Simulation summary

[r²SCAN] In3GaAl2N6 (space group No. 156), point defect Zn(In) (site 3 of 3), on 1 of 9 sublattice sites: lattice constant a = 3.304 Å, lattice constant c = 16.33 Å, mean distance from the doped site to its 4 nearest neighbours = 2.018 Å, change in volume per atom = -2.094 %
[GGA-PBE] Ti4NbN5 (space group No. 71), point defect O(N) (site 3 of 3), dopant: O, 20%: density of states within about 0.4 eV of the Fermi level = 0.508 states/eV per atom
[GGA-PBE] RuGeS (space group Pmn21), (100) surface, 4.5 Å film: work function = 4.48 eV
[GGA-PBEsol] Cd2ZnTe3 (space group No. 6): hole mass (harmonic mean over directions) = 0.160 m_e